Simulation summary

## cubic Y$_{2}$O$_{3}$, yttrium–oxygen divacancy, most stable geometry for each charge state
DD-r²SCAN results
remark: the supercell may bias an open shell's anisotropy; not checked against measurements
lower bound over defect orientations of the formation energy change per unit tensile biaxial strain in the (001) plane, charge -2, Fermi level at VBM: -112 meV/%
biaxial strain coefficient of the defect formation energy ((001) plane, tensile positive), highest value over all orientations, charge state -2, Fermi energy at the valence-band edge: -76 meV/%
minimum ∂E$_{form}$/∂ε over orientations, uniaxial tension along [110] with lateral relaxation, charge state -2, Fermi level at E$_{v}$: -87 meV/%
max ∂E$_{form}$/∂ε for [110] uniaxial stress, tension positive, maximum taken over orientations, charge state q = -2, ε$_{F}$ = VBM: 9 meV/%

## amorphous HfO2 with 6.7 OH per nm², reaction Ru(tmm)(CO)3 → Ru(tmm)(CO)2* + CO (Ru(tmm)(CO)3 = tricarbonyl(trimethylenemethane)ruthenium) at a full inhibitor layer of acetylacetone (enol) (bound by Hacac + OH* → C5H7O2* + H2O; 3.3 per nm²), less one molecule per cell,, 1.19 nm² cell, gas at 10 Pa
transition-state theory on ωB97M-V//r²SCAN+rVV10 results
remark: not checked against measurements; from a constrained structure, not a true saddle; one patch of a glass that a learned potential made; with estimated vibrations
common logarithm of the forward reaction rate coefficient (per second, from the adsorbed state) at 250 °C: -9.0

## solid Ga(dmap)2Cl, 2 formula units per primitive cell of the P$\bar{1}$ molecular crystal
rev-vdW-DF2 results
remark: this method missed its lab check on differences between like compounds
zero-point energy difference (gas − solid): -3.2 kJ/mol

## F on O's site in amorphous In-Zn oxide (In:Zn = 2:1), mean over sites
HISS results
remark: a learned potential made the glass; not checked against measurements; the sites that gave a value needn't be typical
energy of the oxygen vacancy filling reaction with half a molecule of F$_{2}$ (defect charge 0 unfilled and +1 filled, Fermi level at the conduction band minimum, negative if favoured): -4.79 eV

## wurtzite-structure GaN with 33.3% of its cation sites occupied by In, (0001) growth plane, +3% biaxial strain, one quasi-random Ga$_{32}$In$_{16}$N$_{48}$ simulation cell, free of domain walls
LDA results
remark: not checked against measurements
C$_{11}$: 264 GPa
C$_{12}$: 90 GPa
C$_{13}$: 90 GPa
C$_{33}$: 277 GPa
C$_{44}$: 81 GPa

## isolated neutral Ne–Rh atom pair, for the lowest-energy unrestricted determinant found
scalar-relativistic r²SCAN results
number of spin-up minus spin-down electrons with the atoms 0.2 Å apart: 1
number of spin-up minus spin-down electrons with the atoms 0.25 Å apart: 1
number of spin-up minus spin-down electrons with the atoms 0.3 Å apart: 1
number of spin-up minus spin-down electrons with the atoms 0.35 Å apart: 1
number of spin-up minus spin-down electrons with the atoms 0.4 Å apart: 1
number of spin-up minus spin-down electrons with the atoms 0.45 Å apart: 1

## gas-phase reaction Al(N(CH3)2)2(dmap) → Al(CH3N(CH2)CH2CH(CH3)O)(N(CH3)2) + HN(CH3)2, dmap: 1-dimethylamino-2-propoxide
transition-state theory on ωB97M-V//PBE0-D3(BJ) with Lindemann falloff results
remark: this method missed its lab check on main-group rates; the saddle lies below the separated products
log10 of the rate coefficient in s⁻¹ at 300 °C with N$_{2}$ as bath gas at 100 Pa: -2.6

## Cl atom adsorbed on Rh(111) at a Zn precoverage of 11.9 nm⁻², periodic surface cell of 1.01 square nanometres
rev-vdW-DF2 results
remark: the surface itself rearranges; the layer rearranges into a higher form than its reference, and a lower one may exist
nearest surface Zn distance from adsorbate Cl: 2.35 angstrom